Q: What does DFT-HSE06 give for orthorhombic CdSO3 [Pnma]?
A: The calculated bandgap energy is 4.7 eV.

Q: What does r²SCANh give for BiPdO2Br [Cmcm]?
A: The calculated bandgap energy is 1.8 eV.

Q: What does DFT-HSE06 give for LiInSiTe4 [I-4]?
A: The calculated bandgap energy is 2.1 eV.

Q: What does DFT-PBE give for monoclinic Na2ZnGeO4 [Pc]?
A: The calculated bandgap energy is 2.6 eV.

Task: estimate the DFT-HSE06 result for tetragonal SrBeCm2O5 [I4/mcm].
Answer: calculated bandgap energy 4.8 eV

Q: What does r²SCAN+rVV10 give for orthorhombic Na3Be2Ge3As [Cmcm]?
A: The calculated bandgap energy is 0.1 eV.

As measured, ZrI2 (Pmn21) has a band gap of 0.1 eV (β (WTe2 type), approximate, electrical).
Task: estimate the DFT-HSE06 result for beta-ZrI2.
Answer: calculated bandgap energy 0.7 eV

Task: estimate the DFT-HSE06 result for orthorhombic K2NaLaAs2 [Ibam].
Answer: calculated bandgap energy 1.5 eV

Task: estimate the DFT-HSE06 result for Ge2SbTe2 [R-3m].
Answer: calculated bandgap energy 0.0 eV

Task: estimate the DFT-HSE06 result for tetragonal PtBr4 [I4_1/a].
Answer: calculated bandgap energy 2.1 eV

Q: What does r²SCAN+U give for triclinic CoFeF6 [P-1]?
A: The calculated bandgap energy is 2.3 eV.

Task: estimate the DFT-HSE06 result for rhombohedral Ba2AsCl [R-3m].
Answer: calculated bandgap energy 1.7 eV